Simulation summary

[r2SCAN meta-GGA] Sr3ScPt4 [P4/mmm]: shear modulus (Hill average) = 31.14 GPa, Young's modulus (Hill average) = 81.83 GPa, elastic constant C11 = 120.9 GPa, elastic constant C12 = 47.59 GPa, elastic constant C13 = 48.25 GPa, elastic constant C33 = 130.0 GPa
[HSE06+D3] C20H8N2S4 [P21/c], pressure: 2 GPa: computed smallest direct gap = 2.611 eV
[GGA-PBEsol] SSb4Sc5 [I4/mmm] (remark: without LO-TO splitting): top optical phonon = 327 cm⁻¹
[r2SCAN+rVV10] O3PbSn [Pm-3m], using the PbTiO3 cell parameters: mean electron mass = 0.29 electron masses
[GGA-PBEsol] Tl2MnF5 [P4/mmm]: density = 6.333 g/cm³, mean distance to the nearest neighbour = 2.165 Å, lattice constant a = 5.949 Å, lattice constant c = 4.139 Å, mean distance from the Tl site to its 10 nearest neighbours = 2.963 Å
[GGA-PBEsol] CsNa2SbSe4 [I-42m], uniaxial strain ε = -0.8% along [100]: mean electron mass = 0.72 electron masses
[HSE06+D3] C16H11IO [P1]: computed smallest direct gap = 3.027 eV, hole mass (harmonic mean over directions) = 2.805 m_e
[LAK] O5PV [P4/nmm], initial symmetry P4/n: energy relative to the P4/nmm structure = 0.01 meV/atom
[DFT-LDA] N3NbTaV [P3m1]: density of states within about 0.2 eV of the Fermi level = 0.591 states/eV per atom
[SevenNet-l3i5 (machine-learned potential)] BaCuO2 [Cmmm] (remark: without LO-TO splitting): top optical phonon = 487 cm⁻¹
[GGA-PBEsol] AlN4Sc2Y [Cmm2] (remark: doubtful: it relaxed to a cell whose proportions differ from the given one's by over 8%): volume = 12 Å³ per atom
[GGA-PBEsol] As4CdGe2Zn [I-4], uniaxial strain ε = +0.8% along [001]: energy relative to the unstrained cell = 0.265 meV/atom, uniaxial stress, positive in tension = 0.449 GPa